DFT results

* AlHfTaO6 (space group #102): DFT-r2SCAN hole mass (harmonic mean over directions) 1.893 m_e
* lead(II) zirconate (space group #11): DFT-PBEsol (remark: doubtful) hole mass (harmonic mean over directions) 1.360 m_e
* In3GaBN5 (space group #160): DFT-r2SCAN hole mass (harmonic mean over directions) 0.204 m_e
* KGaC2O6 (space group #148): DFT-PBEsol (remark: doubtful) hole mass (harmonic mean over directions) 4.090 m_e
* ordered SnS0.2Se1.8 (space group #156): DFT (LDA) hole mass (harmonic mean over directions) 0.483 m_e
* ordered In0.75Al0.25P0.75As0.25 (space group #8), -1.2% isotropic strain within the (010) plane: DFT-PBEsol hole mass (harmonic mean over directions) 0.172 m_e, energy relative to the unstrained cell 2.965 meV/atom, mean in-plane stress, positive in tension -1.616 GPa
* ordered Zr0.5Ti0.5PdSi (space group #115): DFT-r2SCAN hole mass (harmonic mean over directions) 0.692 m_e, shear modulus (Hill average) 63.05 GPa, Young's modulus (Hill average) 166.3 GPa, elastic constant C11 251.9 GPa, elastic constant C12 82.78 GPa
* SrAg2GeS4 (space group #31), +3% isotropic strain within the (100) plane: SCAN hole mass (harmonic mean over directions) 1.400 m_e